DFT results

Calculations on Me-amd adsorbed on Al/Ni-terminated NiAl(110) precovered with 4.3 CN per nm² (0.94 nm² cell, Me-amd: N,N'-dimethylacetamidinate) with optB88-vdW//rev-vdW-DF2 (remark: the same calculation in rev-vdW-DF2 missed its lab check on clean surfaces; the layer rearranges into a higher form than its reference, and a lower one may exist; the search may have missed a lower arrangement of the layer) yield a formation energy E_f with respect to gaseous CH4, NH3 and H2 of 2.70 eV and a change in adsorption energy relative to the clean surface (positive = weaker binding) of -0.28 eV.

Calculations on gaseous HfEt4 with PBE0-D3(BJ) yield an electric dipole moment of 0.00 D, an E_HOMO of -6.73 eV, a theoretical HOMO–LUMO gap of 6.16 eV, a ZPVE of 661.3 kJ mol⁻¹, a S°_298 of 564 J/(mol K) and a harmonic vibrational frequency of the most intense IR band of 3020 cm-1.

With r²SCAN+rVV10, we obtain for a full inhibitor layer of trichloro(propyl)silane (bound by Si(nPr)Cl3 → SiC3H7Cl2* + Cl*) on bare Cu(111) (1.48 nm² cell, 2.0 molecules per nm²) a mean interatomic distance of the Si-Cu bonds to the surface of 2.43 Å, a mean interatomic distance of the Cl-Cu bonds to the surface of 2.62 Å, an average Bader charge on each molecule's largest adsorbed fragment of -0.13 e and a change in cell dipole moment relative to the uninhibited surface, positive with the positive end outward of 0.34 e Å.

With rev-vdW-DF2, we obtain for the splitting of surface-bound AlH2(N(CH3)3) into surface-bound AlH2 and N(CH3)3 fragments on the Al-terminated (110) face of Al3Ta a breaking Al-N bond distance at the TS of 3.13 Å, a magnitude of the imaginary vibrational wavenumber at the saddle point, slab kept rigid of 24 cm-1, a total net Bader charge of the adsorbed species in the TS geometry of -0.33 e and an E_ZPE(TS) − E_ZPE(IS) of -0.04 eV.

Calculations on a surface Mo atom (bonded to H, O and 10 Mo; 1.2 Å below the adsorbate-free surface's top heavy atom) beside reacted imidazole (split into C3H3N2 (on Mo) and H (on Mo)) on Mo(110) with one threefold-site O atom per two top-layer Mo atoms (2×1 periodicity) (coverage 0.89 per nm²) with r²SCAN+rVV10 (remark: other products may be lower) yield an internuclear distance of the molybdenum-hydrogen bond of 1.98 Å, an internuclear distance of the molybdenum-oxygen bond of 2.04 Å, a shortest Mo-Mo bond distance of 2.60 Å and a maximum Mo–Mo bond length of 3.22 Å.

Calculations on H interstitial in amorphous InGaZnO4 (cooling rate 270 K/ps) (charge 0, with H bonded to Zn at 1.79 Å, Zn at 1.97 Å, In at 2.30 Å, and 2.30 Å from the nearest O) with r2SCAN (remark: a learned potential made the glass) yield a H Bader charge of -0.22 e.

Calculations on gaseous IrS2 (name: iridium disulfide) with ωB97X-D3(BJ) yield an Ir(center)–S(ligand) distance of 2.042 Å and a S–Ir–S angle of 122 °.

Calculations on an O atom (of a hydroxyl; neighbours Zn at 2.16 Å (which has 6 O), In at 2.19 Å (5 O), Zn at 2.28 Å (5 O); H at 0.974 Å; 0.97 Å from the defect) at interstitial H (charge -1; as a hydroxyl; nearest metals Zn at 2.5 Å, Zn at 2.5 Å, Zn at 2.6 Å, In at 2.7 Å and In at 2.7 Å) in amorphous phase of In-Ga-Zn-O with 2:1:3 cation stoichiometry with HSE06 ΔSCF on r²SCAN geometries (remark: a learned potential made the glass; metals trap two of the electrons, and in HSE06 such forms are almost never as stable as charge +1; includes a lasting rearrangement of the glass; without the cell's charged background, about 0.2 eV higher per unit of positive charge) yield a core-electron binding energy shift ΔCEBE of O 1s from the O mean in the defect-free film of 0.82 eV.

Calculations on the deprotonation of [Ru(NH3)3(H2O)3]²⁺ in water to give [Ru(NH3)3(OH)(H2O)2]⁺ and H⁺ with ωB97M-V/SMD//B3LYP-D4 with 12 explicit outer waters (remark: this method missed its lab check; the method's mean absolute error on like measurements is 1.6 log units) yield an acidity constant pK_a at 25 °C of 9.4 and a ΔrG° at 25 °C of 53.4 kJ mol⁻¹.

With PBE0-D3(BJ), we obtain for gaseous GeH3(SMe) an electric dipole moment of 1.45 D, an E_HOMO of -6.76 eV, a theoretical HOMO–LUMO gap of 6.42 eV, a ZPVE of 163.3 kJ mol⁻¹, a S°_298 of 323 J/(mol K) and a harmonic vibrational frequency of the most intense IR band of 2131 cm-1.

Calculations on O_i in a-In-Ga-Zn-O (In:Ga:Zn = 1:1:2) (mean over sites) with r2SCAN (remark: a learned potential made the glass; not checked against measurements, and a related check on crystals missed; the RPA puts such levels lower in energy) yield an E_CBM - E(0/−2) of 0.85 eV.

With r²SCAN+rVV10, we obtain for a gain peak (mostly the antisymmetric N-C stretch of CH3 bonded to N) in the infrared difference spectrum (after less before, reacting groups only, field normal to the surface, 20 cm-1 line width) of the step O-H* + HfCp(NMe2)3 → O-Hf(C5H5)(NMe2)2* + HNMe2 on α-cristobalite SiO2(101) slab bearing 4.9 single silanols (≡Si-OH) per square nanometer of surface (1.6 nm² cell) (remark: such values missed their lab check in r2SCAN+rVV10; the product may have lower forms) a harmonic vibrational wavenumber ν̃ of 1134 cm-1.

Calculations on an O vacancy with added 2 H near the interface of orthorhombic Hf0.5Zr0.5O2(100) on amorphous SiO2 (0.3 Å into the orthorhombic Hf0.5Zr0.5O2 from interface 1) with HISS (remark: one site in one model; includes a wider rearrangement of the stack; not checked against measurements) yield a binding energy of 2 H relative to free atoms (positive = bound), in charge state +1 before and after of 4.96 eV.

Calculations on an O atom (bonded to 1 In and 3 Zn at 1.89 to 2.30 Å) in amorphous In-Ga-Zn oxide (In:Ga:Zn = 3:1:2) (defect-free, quenched sample 2) with r²SCAN with semicore states (remark: such values missed their lab check; a learned potential made the glass) yield a ¹⁷O quadrupole coupling C_Q (eQV_zz/h) of 2.03 MHz.

With PBE0-D3(BJ)//ωB97X-D3(BJ), we obtain for the gas-phase dissociative ionization e⁻ + GeH3(OiPr) → GeH3 + OiPr⁺ (rearranged) + 2 e⁻ (remark: not checked against measurements) a 0 K thermochemical limit for the reaction of 9.21 eV.

Calculations on aqueous-phase scission of the titanium–oxygen bond in Ti(OH)3-OTi(OH)3 (a molecular model for TiO2) by HBr (3 further explicit waters, etchant at 1 mol/L, its parts already together, a path on which the metal first binds the new group) with PBE0-D3(BJ)/SMD//B3LYP-D4 (remark: this method missed its lab check; the change with temperature is unreliable; the metal has fewer neighbors than in many solids, so may react far more easily than its film; the metal may hold too few waters; ωB97M-V's barriers on metals are below measured ones; forms with a further bridge, which can be much lower, were left out) yield a log₁₀(k_TST/s⁻¹) per bond (80 °C, [preassociated etchant] = 1 M) of 4.3.

With r²SCAN-D4//ωB97X-D3(BJ), we obtain for the gas-phase dissociative ionization e⁻ + TeCl(NHMe) → Te(NHMe)⁺ + Cl + 2 e⁻ (remark: not checked against measurements; a ground state's spin is unsure) a 0 K thermochemical limit for the reaction of 10.50 eV.

With RPBE on r²SCAN+rVV10 geometries, we obtain for Ir/h-BN free-standing monolayer with a pentagon-heptagon grain boundary, tilt angle 21.8°, homoelemental B-B bonds (one Ir atom) (remark: not checked against measurements) a penetration barrier from above, relative to the landing site of 2.66 eV and a through-sheet diffusion barrier from below, starting at the landing site of 2.66 eV.

Calculations on solid Ga(acac)(Me)2 (molecular crystal, space group P-1, 2 formula units per primitive cell, hypothetical packing copied from the In analogue) with r²SCAN-D4//rev-vdW-DF2 (remark: the same calculation in rev-vdW-DF2 missed its lab check on differences between like compounds; melting and decomposition are ignored; this method overstates metal-organics' vapor pressures, on average over tenfold) yield a common logarithm of the equilibrium vapor pressure in Pa at -50 °C of -0.9, a common logarithm of the equilibrium vapor pressure in Pa at 0 °C of 2.3, a common logarithm of the equilibrium vapor pressure in Pa at 25 °C of 3.4, a common logarithm of the equilibrium vapor pressure in Pa at 50 °C of 4.4 and a sublimation point at 1 Torr of 270 K.

Calculations on an In atom (bonded to 6 O at 2.06 to 2.37 Å) in amorphous In-Ga oxide (In:Ga = 2:1) (defect-free, quenched sample 1) with HSE06 on r²SCAN geometries (remark: such values missed their lab check, which had only other elements; a learned potential made the glass) yield a ¹¹⁵In nuclear quadrupole coupling constant (C_Q) of -256 MHz.

With r²SCAN+rVV10, we obtain for the reaction Al* + 3 F* + 3 Hacac(g) → Al vacancy + Al(acac)3(g) + 3 HF(g) at a top Al atom (originally bonded to 2 O and 2 F) on a-Al2O3 surface, F surface density 7.2 nm⁻² (1.11 nm² cell) (remark: this method missed its lab check on which materials etch; one patch of a glass that a learned potential made; the surface is metastable, as it has a lower form) an energy of the overall reaction per atom removed of 2.11 eV.

Calculations on the P42/nmc tetragonal modification of ZrO2 (clamped to the polar phase's (011) plane at 0% biaxial strain, in its own lowest orientation) with r2SCAN (remark: the same calculation in r2SCAN+rVV10 missed its lab check) yield a ⟨ε^S⟩, static relative permittivity of 61.5, an out-of-plane static permittivity at fixed strain, fourfold axis in plane of 85.5, a smallest principal component of the clamped static dielectric tensor of 17.7, an intermediate principal value of the clamped static dielectric tensor of 81.5 and a maximum principal static dielectric constant, strain-clamped of 85.5.

With ωB97X-D3(BJ), we obtain for gaseous TaCl5(NMe3) (name: pentachloro(trimethylamine)tantalum) a zero-point energy of 3.605 eV.

With PBEsol + Landauer transport, we obtain for H at the (20-21)[1-210] symmetric tilt boundary in hexagonal close-packed Ru (interstitial, 4.18 solute atoms per nm²) (remark: the same calculation in r2SCAN missed its lab check on pure metals' clean boundaries; may not be converged) a solute-induced increase in specific grain boundary resistance of 0.017 fΩ m², an area-specific resistance of 0.489 fΩ m², a mean electron reflectance of 42.3 % and a G/A (Landauer) of 0.8637 ×10¹⁵ S/m².

With ωB97M-V//ωB97X-D3(BJ), we obtain for the reaction CH2F⁺(g) → CHF(g) + H⁺(g) (remark: not checked against measurements) an energy of dissociation at 0 K of 8.49 eV.

Calculations on the gold interstitial in wurtzite zinc oxide with HSE06 + a hydrogenic model with r²SCAN's band mass (remark: a lower state may be missing; spin-orbit coupling matters here, and is left out; less sure for a partly filled d or f shell; the host's gap may be too narrow; this method missed its lab check) yield an E(+1/0) - E_VBM of 2.51 eV and an E_CBM - E(+1/0) of 0.03 eV.

Calculations on H_i in a-In-Ga-Zn-O (In:Ga:Zn = 2:1:1) (171-atom sample no. 3, Fermi level at the conduction band minimum, against ½H2) with HISS (remark: a learned potential made the glass; the activation energy is too high, to judge by measurements; the highest saddle's energy is only estimated) yield a combined formation (lowest) and long-range migration energy, E_f + Eb, in the +1 charge state of 0.67 eV.

With HSE06, we obtain for a defect pair of a nitrogen substitutional on oxygen and a magnesium substitutional on hafnium in monoclinic hafnium oxide (charge +2, spin 1/2, on the O site with 3 Hf at a mean 2.08 Å, about C1 symmetry, nucleus: O with 1 N at 1.36 Å and 2 Hf at 2.15 to 2.26 Å, 1.36 Å from the atom with the most spin) a smallest-magnitude principal value of the ¹⁷O hyperfine tensor of 10.9 MHz, a ¹⁷O principal hyperfine coupling constant (middle by magnitude) of 12.9 MHz, a ¹⁷O principal hyperfine coupling constant (largest in magnitude) of -59.2 MHz and a core spin-polarisation contribution to A_iso(¹⁷O) of 17.4 MHz.

With RPBE//rev-vdW-DF2, we obtain for the elementary step Hf(NH)Cl* → HfNCl* + H* at the Hf/N-terminated (100) surface of HfN (remark: the program warned about an electronic state; the barrier may be too low, as DFT didn't follow the whole path) an ETS − EIS, with the adsorbed reactant as initial state of 1.16 eV.

Calculations on the As_Al defect 4.2 Å beneath the Al/Ru-terminated (110) surface of RuAl with RPBE on rescaled rev-vdW-DF2 geometries (remark: the same calculation in rev-vdW-DF2 missed its lab check on pure metals) yield an As-on-Al defect formation energy E_f (chemical potentials: gas-phase AsH3 − 3/2 H2 for As, elemental solid for Al) of 0.30 eV.

With RPBE//r²SCAN+rVV10, we obtain for the reaction Ge2H6(g) → GeH3* + GeH3* (dissociative adsorption) at neighbouring atoms of two dimers in one row (bare Si and bare Si) on 2×1-reconstructed Si(001), otherwise H-terminated (2.36 nm² cell) (remark: r2SCAN+rVV10 missed its lab check on barriers; a lower path may exist) a barrier height referenced to the adsorbed state of 0.40 eV, a transition state energy with respect to the isolated reactants of 0.72 eV, a reverse activation barrier Ea(rev) of 2.78 eV and an overall kinetic barrier (largest cumulative energy climb between any state and a later one) of 0.72 eV.

With ωB97X-D3(BJ), we obtain for gaseous AlMe2(OMe) (name: methoxodimethylaluminium) a net Hirshfeld charge on the Al atom of 0.62 e, a Hirshfeld charge on each CH3 ligand of -0.17 e and a Hirshfeld charge on the methoxy ligand of -0.26 e.